Computed values

We ran PBE on Ca$_{3}$ZnO$_{4}$ (calcium zinc oxide) [Imm2, #44] and found that its calculated density is 3.317 g/cm3, its average nearest-neighbour interatomic distance is 2.174 Å, its cell parameter a is 3.837 Å, its b is 9.637 Å, its lattice constant c is 6.758 Å and its ⟨d⟩ from the Ca site to its 5 NNs is 2.320 Å.
We ran PBEsol on a sheet of molybdenum zirconium tantalum sulfide (MoZrTaS6) (at the lattice parameters of MoZrTaSe6) (remark: doubtful) and found that its vacuum work function is 5.52 eV.
We ran PET-OMat-S (machine-learned potential) on Mo10Ge3Si3 [Fmm2] (-2.4% uniaxial strain along [100]) and found that its mean atomic volume is 14.7 Å³/atom.
We ran PBEsol on CdAl2Se2Te2 [C2] and found that its lowest optical-branch frequency at the BZ center (negative for an imaginary mode) is 51.72 cm⁻¹.
We ran PBEsol on Al$_{5}$InN$_{5}$P [P3m1, #156] and found that its DOS near E$_{F}$ (about ±0.4 eV) is 0.102 states/eV per atom.
When Sn$_{2}$VTaS$_{6}$TeSe [P3m1, #156] ((0001) biaxial strain, ε = +0.8%) is calculated with vdW-DF-cx, the DOS near E$_{F}$ (about ±0.4 eV) is 0.404 states/eV per atom, the spin polarisation in the vicinity of the Fermi level is 39.98 % and the largest local spin magnetic moment μ$_{spin}$ is 1.354 μ_B.
We ran PBE on a sheet of Sn$_{2}$ZrS$_{3}$Se$_{3}$ (same cell size and shape as TiSn$_{2}$S$_{3}$Se$_{3}$) and found that its calculated energy band gap is 0.34 eV.
When MgSn$_{2}$ZnO$_{4}$ (magnesium tin zinc oxide) [P4mm, #99] is calculated with PBE+D3(BJ), the cell parameter a is 3.879 Å, the lattice constant c is 7.767 Å, the calculated density is 5.557 g/cm3 and the average nearest-neighbour interatomic distance is 2.071 Å.
We ran LDA on WMoN$_{2}$ (tungsten molybdenum nitride) [Pmm2, #25] (+1.5% strain along the [010] axis, no transverse cell relaxation) and found that its DOS near E$_{F}$ (about ±0.2 eV) is 0.525 states/eV per atom and its avg. Fermi velocity v$_{F}$ is 5.219 10⁵ m/s.
When RbBr$_{2}$Cl [P4/mmm, #123] (same cell size and shape as CsBr$_{2}$Cl) is calculated with PBEsol, the average nearest-neighbour interatomic distance is 2.746 Å and the ⟨d⟩ from the Rb site to its 4 NNs is 3.391 Å.
When HfTi3C2N2 [Pmm2] (+3% uniaxial strain along [010]) is calculated with PET-OMAD-S (machine-learned potential), the mean atomic volume is 10.4 Å³/atom.
When TaAlCo$_{6}$ intermetallic [P$\bar{6}$m2, #187] is calculated with r2SCAN, the mean atomic volume is 11.7 Å³/atom.